When the Cu interstitial in gallium antimonide (GaSb) is calculated with HSE06 (remark: the guest may have taken a host atom's site), the nearest-neighbour Cu–Ga distance, charge state -1 is 2.43 Å.